1. polar o-phase (Pca21) Hf0.5Zr0.5O2 (011) film with 4 layers of metal ions and vacuum on both sides, c as the polar axis, Hf layers alternating with Zr layers, 37 Å² surface cell with 3 H2O added to each side and 1 H⁺ removed from the positive side and placed on the negative side: r²SCAN+rVV10 (remark: not checked against measurements) mean Bader charge of the cations in cation layer 1 from the face the polarization points toward 2.67 e, mean Bader charge of the cations in cation layer 2 from the face the polarization points toward 2.66 e, mean Bader charge of the cations in cation layer 3 from the face the polarization points toward 2.67 e, mean Bader charge of the cations in cation layer 4 from the face the polarization points toward 2.66 e